Ag1 Ba1 Ca3 Zn1 (No. 44) was studied in r²SCAN+SOC, where its density of states within about 0.4 eV of the Fermi level equals 0.836 states/eV per atom.

Within HSE06 hybrid DFT, In1 N6 Y5 (No. 10) is found to have a lowest optical phonon at the zone centre (negative if imaginary) of 90.73 cm⁻¹.

Within MS-PBEl, TaO (P4/nmm) is found to have a density of states within about 0.2 eV of the Fermi level of 0.608 states/eV per atom and a mean Fermi velocity of 4.227 10⁵ m/s.

Within DFT (PBEsol), Cd3 Sn1 (No. 221) is found to have a formation energy of 0.04 eV/atom.

Within PET-MAD-S 1.6 (machine-learned potential), Be2 S5 Zn3 (No. 160) is found to have a lowest optical phonon at the zone centre (negative if imaginary) of 57.46 cm⁻¹, a mean lattice thermal conductivity at 300 K of 22.79 W/(m K), a lattice thermal conductivity across the c axis at 300 K of 26.05 W/(m K), a lattice thermal conductivity along the c axis at 300 K of 16.28 W/(m K) and a mean lattice thermal conductivity at 300 K with a single isotope of each element of 24.19 W/(m K).

Al3 C1 W8 (No. 89) was studied in r2SCAN meta-GGA, where its lattice constant a equals 5.943 Å, its lattice constant c equals 4.885 Å, its density equals 15.05 g/cm³ and its mean distance to the nearest neighbour equals 2.440 Å.

ZrAuCu (I4mm) was studied in MS-B86bl, where its volume equals 16.9 Å³/atom.

Within r²SCAN+D4, SrCuO6I (P312) (-0.75% uniaxial strain along [1-100]) is found to have a magnetic moment of 0.22 μB/atom.